DFT results

[rev-vdW-DF2//r²SCAN+rVV10] amorphous HfO2 film surface with an areal OH density of 6.7/nm², reaction HfCl4 → HfCl3* + Cl* at a full inhibitor layer of pivalic acid (bound by tBuCOOH + OH* → C5H9O2* + H2O; 3.3 per nm²), 1.19 nm² supercell (remark: not checked against measurements; a product has no bond to the surface, and might desorb; a surface atom is drawn up, over an unknown barrier; one patch of a glass that a learned potential made): reaction energy (from the separated reactants to the adsorbed products) = -0.08 eV
[optB88-vdW//r²SCAN+rVV10] bare TiN(100) slab, reaction [C2H5S]* + Ru(EtCp)2 → EtCp* + [C2H5S]Ru(EtCp) (Ru(EtCp)2 = bis(ethylcyclopentadienyl)ruthenium) at a full inhibitor layer of ethanethiol (bound by EtSH → C2H5S* + ½ H2; 5.0 per nm²), less one molecule per cell,, 1.78 nm² supercell (remark: not checked against measurements): reaction energy (from the separated reactants to the separated products) = 2.57 eV
[optB88-vdW//r²SCAN+rVV10] clean Cu(111) surface, reaction SiMe2Cl2 → C2H5Cl2Si* + H* (by C-H scission; SiMe2Cl2 = dichlorodimethylsilane), 0.88 nm² supercell (remark: not checked against measurements): reaction energy (from the separated reactants to the adsorbed products, with the surface annealed) = 0.21 eV
[rev-vdW-DF2//r²SCAN+rVV10] clean W(110) surface, reaction [C6H6N]* + MoF6 → F* + [C6H6N]MoF5* at a full inhibitor layer of aniline (bound by aniline → C6H6N* + ½ H2; 2.7 per nm²), 1.48 nm² supercell (remark: not checked against measurements): reaction energy (from the separated reactants to the adsorbed products) = -1.54 eV
[HSE06-D3(BJ)//r²SCAN+rVV10] OH-terminated a-MoO3 (4.1 OH/nm²) as a model for molybdenum native oxide, reaction O-H* + Ru(tmm)(CO)3 → O-Ru(CO)3(tmm·H)* (Ru(tmm)(CO)3 = tricarbonyl(trimethylenemethane)ruthenium) at a full inhibitor layer of butanethiol (bound by BuSH + OH* → C4H9S* + H2O; 4.1 per nm²), less one molecule per cell,, 1.46 nm² supercell (remark: not checked against measurements; one patch of a glass that a learned potential made): reaction energy (from the separated reactants to the adsorbed products) = -0.21 eV
[ωB97M-V//r²SCAN+rVV10] amorphous Si3N4 with 4.3 F and 4.3 NH per nm², reaction N-H* + Ru(EtCp)2 → N-Ru(EtCp)* + EtCpH (Ru(EtCp)2 = bis(ethylcyclopentadienyl)ruthenium), 1.16 nm² cell (remark: not checked against measurements; its edge-sharing tetrahedra may be unusually reactive; one patch of a glass that a learned potential made; the slab has a lower form): reaction energy (from the separated reactants to the adsorbed products) = 0.75 eV, reaction energy (from the separated reactants to the separated products) = 2.48 eV, desorption energy of the gaseous product = 1.73 eV
[HSE06-D3(BJ)//r²SCAN+rVV10] dried a-SiO2 substrate with strained Si exposed at the surface and free OH at 1.4 groups/nm², reaction O-H* + RuCp2 → O-Ru(C5H5)* + CpH (RuCp2 = bis(cyclopentadienyl)ruthenium), 1.45 nm² supercell (remark: not checked against measurements; one patch of a glass that a learned potential made; the slab has a lower form): reaction energy (from the separated reactants to the adsorbed products) = 0.56 eV, reaction energy (from the separated reactants to the separated products) = 2.05 eV, desorption energy of the gaseous product = 1.49 eV
[optB88-vdW//r²SCAN+rVV10] 0.25 ML O(hcp)/Ru(0001) in the (2×2) phase, reaction HfCp(NMe2)3 → Hf(C5H5)(NMe2)2* + NMe2* (HfCp(NMe2)3 = (cyclopentadienyl)tris(dimethylamido)hafnium), 1.01 nm² supercell (remark: not checked against measurements): reaction energy (from the separated reactants to the adsorbed products, with the surface annealed) = -2.54 eV
[HSE06-D3(BJ)//r²SCAN+rVV10] W native oxide, modeled as a-WO3 with 4.1 OH/nm², reaction MoCl5 → MoCl4* + Cl* at a full inhibitor layer of acetic acid (bound by AcOH + OH* → C2H3O2* + H2O; 3.4 per nm²), less one molecule per cell,, 1.46 nm² supercell (remark: not checked against measurements; one patch of a glass that a learned potential made): reaction energy (from the separated reactants to the adsorbed products) = -1.35 eV
[optB88-vdW//r²SCAN+rVV10] clean Mo(110) surface, reaction Ru(cymene)(chd) → Ru(cymene)* + chd* (Ru(cymene)(chd) = (1,3-cyclohexadiene)(p-cymene)ruthenium), 1.12 nm² supercell (remark: not checked against measurements): reaction energy (from the separated reactants to the adsorbed products, with the surface annealed) = -4.20 eV
[optB88-vdW//r²SCAN+rVV10] amorphous Al2O3 film surface with an areal OH density of 7.2/nm², reaction C8H11O2Si* + H* → C6H6 + C2H6O2Si* at a full inhibitor layer of trimethoxy(phenyl)silane (bound by SiPh(OMe)3 + H* → SiC8H11O2* + CH4O; 1.8 per nm²), 1.11 nm² supercell (remark: r2SCAN+rVV10 missed its lab check on layers' densities and losses; one patch of a glass that a learned potential made; the gaseous product is hardly bound there; the slab has a lower form): reaction energy (to the adsorbed products) = 1.26 eV
[HSE06-D3(BJ)//r²SCAN+rVV10] Si0.5Ge0.5(100) with Si–Ge dimers each carrying OH on the Si and H on the Ge, the OH alternating sides along the row, reaction MoO2Cl2 → MoOCl2(H)* + O* (in which the surface's Si-Ge bond parts, with what it took from the surface in brackets) at a full inhibitor layer of (dimethylamino)trimethylsilane (bound by SiMe3(NMe2) + H* → SiC3H9* + C2H7N; 3.3 per nm²), less one molecule per cell,, 1.22 nm² supercell (remark: not checked against measurements; one random arrangement of the alloy; other bonds change too): reaction energy (from the separated reactants to the adsorbed products) = -1.36 eV
[r²SCAN+rVV10] amorphous-like RuO2 layer on Ru(0001) with 3.8 surface OH per nm² (modelling Ru's native oxide), reaction O-H* + HfCp(OMe)3 → O-Hf(OMe)3* + CpH (HfCp(OMe)3 = (cyclopentadienyl)trimethoxohafnium), 1.57 nm² supercell (remark: not checked against measurements; one patch of a glass that a learned potential made): reaction energy (from the separated reactants to the adsorbed products) = -1.18 eV, reaction energy (from the separated reactants to the separated products, with the surface annealed) = -0.51 eV
[rev-vdW-DF2//r²SCAN+rVV10] hydroxylated hexagonal La2O3(0001) (10.0 OH/nm²), reaction O-H* + Ru(EtCp)2 → O-Ru(EtCp)* + EtCpH (Ru(EtCp)2 = bis(ethylcyclopentadienyl)ruthenium), 1.20 nm² supercell (remark: not checked against measurements; the slab has a lower form; the surface has many forms, and lower ones may exist): reaction energy (from the separated reactants to the adsorbed products) = 1.04 eV, reaction energy (from the separated reactants to the separated products) = 1.68 eV, desorption energy of the gaseous product = 0.64 eV